trigonal Mo2S3Te (No. 156), +1.5% strain along the [0001] axis, no transverse cell relaxation by PBE+D3(BJ) => average nearest-neighbour interatomic distance 2.460 Å, shortest S nearest-neighbour distance 2.398 Å, longest S–neighbour distance in the first coordination sphere 2.421 Å
HgZnTe2 (P3m1), on the lattice of CdZnTe2 by PBEsol => average nearest-neighbour interatomic distance 2.696 Å, average Hg-site bond length (4 nearest neighbors) 2.784 Å
monoclinic PdSeO4 (No. 15), +1.2% [100]/[010] shear strain by PBEsol => average nearest-neighbour interatomic distance 1.741 Å, shortest O nearest-neighbour distance 1.689 Å, longest O–neighbour distance in the first coordination sphere 1.695 Å
hexagonal tungsten sulfide (WS2) (No. 194), +1.5% strain along the [1-100] axis, no transverse cell relaxation by PBE+D3(BJ) => average nearest-neighbour interatomic distance 2.409 Å, shortest W nearest-neighbour distance 2.409 Å, longest W–neighbour distance in the first coordination sphere 2.419 Å
HfSn3Se6S2, two-dimensional (2D) nanosheet, both in-plane lattice constants changed by -0.75% by PBEsol => average nearest-neighbour interatomic distance 2.634 Å, z_max − z_min of the atomic positions 3.251 Å, shortest Sn nearest-neighbour distance 2.605 Å, longest Sn–neighbour distance in the first coordination sphere 2.702 Å
GeSi2O6 (C222), -2.25% uniaxial strain along [001], other dimensions held by PBEsol => average nearest-neighbour interatomic distance 1.622 Å, shortest Si nearest-neighbour distance 1.606 Å, longest Si–neighbour distance in the first coordination sphere 1.613 Å
CdZn2O3 (Cm), +0.75% shear strain between [100] and [010] by r2SCAN => average nearest-neighbour interatomic distance 2.005 Å, shortest Cd nearest-neighbour distance 2.169 Å, longest Cd–neighbour distance in the first coordination sphere 2.208 Å
CdSiSeTe2, two-dimensional (2D) nanosheet, uniaxial ΔL/L0 = -0.5% along the in-plane direction orthogonal to a shortest lattice vector by PBE => average nearest-neighbour interatomic distance 2.777 Å, z_max − z_min of the atomic positions 6.870 Å, shortest Cd nearest-neighbour distance 2.917 Å, longest Cd–neighbour distance in the first coordination sphere 2.925 Å, transverse in-plane strain ε_trans 0.339 %
monoclinic tungsten molybdenum telluride (W3MoTe8) (No. 6), +3.38% [001]/[100] shear strain by PBE+D3(BJ) => average nearest-neighbour interatomic distance 2.737 Å, shortest Te nearest-neighbour distance 2.704 Å, longest Te–neighbour distance in the first coordination sphere 2.810 Å
HfZr3Ti2N6 (P-3m1), +3% uniaxial strain along [11-20], other dimensions held by PBEsol => average nearest-neighbour interatomic distance 2.193 Å, shortest N nearest-neighbour distance 2.145 Å, longest N–neighbour distance in the first coordination sphere 2.313 Å
orthorhombic Pb2TeS (No. 46), fixed Hg2TeS cell by PBEsol => average nearest-neighbour interatomic distance 2.906 Å, average Pb-site bond length (2 nearest neighbors) 2.852 Å
orthorhombic SnGeO4 (No. 65), +5.4% [001]/[010] shear strain by PBEsol => average nearest-neighbour interatomic distance 1.916 Å, shortest O nearest-neighbour distance 1.883 Å, longest O–neighbour distance in the first coordination sphere 2.080 Å